Fe2Ni7 in P-31m by PET-OMat-S (machine-learned potential) (remark: without LO-TO splitting) -> highest-frequency Γ mode without LO–TO splitting 282 1/cm
Ti4Fe4CoIr3In4 in P-43m by SevenNet-0 (machine-learned potential) (remark: doubtful: the cell and its end members may not have kept one structure) -> mixing enthalpy with respect to F-43m TiFeIrIn and F-43m TiFeCoIn 1.614 meV atom⁻¹
VH4O2I2 in C2/m by DFT (PBEsol) -> volume 18.0 Å^3/atom
La4IrPdTe2 in P2/m, V_Te^{0} (site 1 of 2), 32-atom cell, μi = μi(pure element) by r2SCAN meta-GGA -> energy of formation 3.72 eV
Pb2Sn2Se2STe in Pmm2 by r2SCAN meta-GGA -> mixing enthalpy with respect to Pmm2 Pb2Sn2S3Te and Pmm2 Pb2Sn2Se3Te -3.555 meV atom⁻¹
IrRhCoAl3 in P4mm, (110) surface, 6.2 Å film by r2SCAN meta-GGA (remark: doubtful) -> magnetic moment 0.14 Bohr magnetons per atom
CsHf2Br9 in P2/c, Te_Br (site 2 of 5), substituted fraction x = 1/36 by vdW-DF-cx (remark: doubtful: it includes the strain energy of another functional's geometry) -> ΔE_sub 3.04 eV
TaGe in P213, (001) surface plane, 10.2 Å slab by SevenNet-l3i5 (machine-learned potential) -> E_surf 1.55 J m⁻²
CsCuF3 in I4/mcm, H_i^{0}, simulation box of 30 atoms by DFT-LDA -> average DOS within approximately ±0.4 eV of the Fermi level 0.269 states/eV per atom
CoAg2CuSn4 in P2/m, neutral Co-on-Ag antisite (next to 2 Co and 6 Sn), 32-atom cell by r2SCAN meta-GGA -> average outward displacement of the defect's nearest neighbors -0.178 angstrom, greatest distance moved by any host atom 0.293 angstrom
CrFe2Rh3 in Cmmm, (010) surface plane, 5.6 Å slab by PBEsol+DMFT -> long-time d-shell moment in the paramagnet (maximum over sites) 3.446 μB, largest instantaneous d-shell moment m_inst 3.735 μB
Y4N2BrCl5 in Cm by SevenNet-l3i5+D3(BJ) (machine-learned potential) -> volume 22.5 Å^3/atom
scandium(III) sulfide in R-3c, (10-10) surface plane, 3.7 Å slab by HSE06 hybrid DFT -> calculated Eg^dir 3.674 eV; vs experiment: bulk Sc2S3 (Fddd): band gap 2.8 eV
IrPt3Ge4 in Pm, neutral Ir vacancy, 32-atom cell, from the pure elements by r2SCAN meta-GGA -> energy of formation 1.00 eV
V2Co2Au in P4/mbm, (100) surface plane, 10.2 Å slab by DFT (PBEsol) (remark: doubtful: the cells may be in different spin or electronic states, so their differences needn't come from the stated change) -> average DOS within approximately ±0.2 eV of the Fermi level 1.374 states/eV per atom
hexagonal lithium manganese borate, Zn_Li, substituted fraction x = 1/6 by r2SCAN meta-GGA (remark: not the ground state; doubtful: the moment doesn't fit the electron count, so bands are partly filled on this k-mesh) -> total spin magnetic moment of the cell 30.28 μB, largest local magnetic moment (spin contribution) 4.337 μB